r²SCAN gives layered hexagonal (held flat) AlN with Ca on 16.7% of the cation sites and Zr on 16.7% of the cation sites (clamped to the wurtzite phase's (0001) plane at -1% biaxial strain, one quasi-random Al32Ca8Zr8N48 cell) (remark: not checked against measurements) an a-axis length of 3.277 angstrom and a c-axis lattice constant of 4.799 angstrom.
r²SCAN predicts that a substitutional tantalum impurity at the vanadium site in VN in P-6m2, hexagonal (rich limits from the elemental reference phases or the onset of spontaneous vacancy formation, neglecting secondary compound phases) (remark: not checked against measurements) has a solution energy of Ta under V-rich conditions, relative to bulk Ta of 0.49 eV and a solution energy of Ta under N-rich conditions, relative to bulk Ta of -2.22 eV.
r2SCAN+rVV10 gives the reaction O-H* + O-SbCl2* → (O)2SbCl* + HCl (later ligand exchange; following O-H* + SbCl3 → O-SbCl2* + HCl; the grafted Sb is bonded to one O of the surface) on amorphous SiO2 with an areal OH density of 4.1 groups/nm² (1.45 nm² supercell) (remark: this method missed its lab check on barriers; one patch of a glass that a learned potential made) a forward reaction barrier, Ea,fwd of 0.82 eV and a reverse activation energy from the adsorbed products of 0.45 eV.
HSE06 on r2SCAN+rVV10 geometries predicts that polar orthorhombic (Pca21) ZrO2 with Ca on 3.12% of the cation sites, compensating vacancies on 1.56% of the O sites and uncompensated vacancies on 3.12% of the O sites (stress-free, one quasi-random Zr31CaO61 cell, uniform polarization reversal with the polar and spacer layers swapping roles) (remark: an electronic state is unsure) has a theoretical band gap (at the transition state) of 1.91 eV.
HSE gives C on O's site next to Cl on O's site in monoclinic ZrO2 in P21/c (charge -2, spin 1/2, on the O site with 4 Zr at a mean 2.21 Å and the O site with 3 Zr at a mean 2.09 Å, about C1 symmetry, nucleus: Zr with 7 O at 2.02 to 2.31 Å, 3.27 Å from the atom with the most spin) a net spin within the atom's Voronoi cell of 0.020 electrons, a s contribution to the site's PAW-sphere spin magnetisation of 0.001 electrons and a d-orbital spin population in the atom's PAW sphere of 0.013 electrons.
r2SCAN+rVV10 predicts that aniline adsorbed on zinc-blende ZnS(110), with one H2S for each top Zn, a third of them split into SH and H (molecularly adsorbed at 0.82 per nm²) (remark: at best metastable, as a reacted form is lower in r2SCAN+rVV10) has a closest H···S hydrogen-bonding contact, adsorbate N-H as donor of 2.66 angstrom and a largest C-N bond length change, adsorbed minus free molecule of -0.012 angstrom.
HSE predicts that a substitutional bismuth impurity at the sulfur site in 1T-HfS2 in P-3m1, trigonal (remark: not converged with the cell's size; spin-orbit coupling matters here, and is left out; a charge may not be stable; an unsure finite-size correction; not checked against measurements) has a trap level Et − Ev (4+/5+) of 0.27 eV and a trap depth Ec − Et (4+/5+) of 1.60 eV.
r²SCAN predicts that Sc on Ga's site in GaAl7N8 in Cm (an ordered alloy) has a Bader charge of the Sc atom in charge state 0 of 1.88 e.
r²SCAN predicts that (111) cleavage with V replacing Rh atoms at the fracture plane in Rh in Fm-3m, cubic (vanadium sheet concentration 4.0/nm², equivalent to 1 in every 4 primitive planar cells, neutral supercell, split at an interlayer distance of 2.19 Å) (remark: r2SCAN probably overstates the clean faces' magnetism) has an energy per unit area to pull the two half-crystals rigidly apart by 0.25 Å of 0.453 J/m^2, an energy per unit area to pull the two half-crystals rigidly apart by 0.45 Å of 1.124 J/m^2, an energy per unit area to pull the two half-crystals rigidly apart by 0.65 Å of 1.831 J/m^2, an energy per unit area to pull the two half-crystals rigidly apart by 0.9 Å of 2.619 J/m^2, an energy per unit area to pull the two half-crystals rigidly apart by 1.4 Å of 3.738 J/m^2 and an energy per unit area to pull the two half-crystals rigidly apart by 2.2 Å of 4.548 J/m^2.
HSE predicts that a substitutional aluminum impurity at the germanium site in rutile GeO2 (total magnetization (μB): 1 for q = 0, 0 for q = -1) (remark: such values missed their lab check) has an effective mode energy in charge state 0, one-dimensional 0/-1 configuration coordinate of 37 meV, a Franck–Condon relaxation energy in charge state -1 after a vertical transition from charge state 0 of 1.31 eV, a Huang-Rhys parameter for charge state -1, from the relaxed geometry of charge state 0 of 25, an effective mode energy in charge state -1, one-dimensional 0/-1 configuration coordinate of 46 meV and an emission linewidth at 0 K for electron capture by the 0 charge state of 0.65 eV.
HSE06 at r2SCAN's lattice predicts that Mg on C's site next to O on C's site in C in Fd-3m (charge 0, C1 but nearly Cs symmetry, atom: the defect's O, with 2 C and 1 Mg as neighbours) (remark: the ground state's spin is unsure) has an ωE (stiffest axis, all other atoms clamped) of 912 cm-1.
LAK on r2SCAN geometries gives 4H-SiC (P63mc) with N on 0.781% of the Si sites (3.8×10²⁰ cm⁻³) (periodic array of neutral dopants, site beside 4 C (quasi-cubic), at the undoped r2SCAN lattice, site symmetry m, no spin-orbit coupling) (remark: not checked against measurements; another form is close in energy, and other methods may prefer it; one dopant per cell can't show mixed charge states) a host-band free-carrier count per dopant of 0.00.
PBEsol ΔSCF on r2SCAN+rVV10 geometries predicts that a Cl atom (bonded to Ta, and to Ru of the surface; one of 2 alike) of intact adsorbed TaCl5 on pristine ruthenium (0001) substrate (adsorption density 0.99 nm⁻²) (remark: not checked against measurements) has a ΔEB(Cl 2p3/2) + Φ(adsorbate-free surface), relative to the average over 5 Cl bonded to Ta in gaseous TaCl5 of -1.71 eV.
HSE06 on r2SCAN geometries gives an O atom (bonded to 2 In, 1 Ga and 1 Zn; to 2 In and 1 Ga without the defect; 2.63 Å from the defect) at an O vacancy holding two H (charge 0; as two H on metals; the missing O was bonded to 2 In and 2 Zn; nearest metals In at 2.0 Å, Zn at 2.0 Å, Zn at 2.2 Å, In at 2.7 Å and Ga at 3.3 Å) in amorphous InGaZnO4 (cooled at 3 K/ps) (remark: such values missed their lab check; a learned potential made the glass) an oxygen-17 quadrupolar coupling C_Q of 3.63 MHz.
rev-vdW-DF2//r2SCAN+rVV10 gives the etch step (*Ge)GeF3 + HCl(g) → *GeH + GeClF3(g) (HCl breaking the last Ge-Ge back bond; once the site has reacted with 2 HF) on (111) surface of germanium with every outermost atom terminated by a single hydrogen atom (cell area 1.25 nm²) (remark: not checked against measurements; may include the relief of strain in an etched pit) a reaction energy from separated reactants to separated products of 0.16 eV, a reaction energy before product desorption (relative to isolated reactants) of -0.15 eV and a desorption energy of the gas-phase product of 0.31 eV.
r²SCAN predicts that mode I cleavage on (01-12) in IrAl3 in P63/mmc, hexagonal (Na3As prototype, cleavage across a 0.89 Å interplanar gap, each surface terminated by both Ir and Al) has a bonds cut per unit area of the cleavage plane of 43.8 per nm² and a longitudinal modulus along the plane normal of 242 GPa.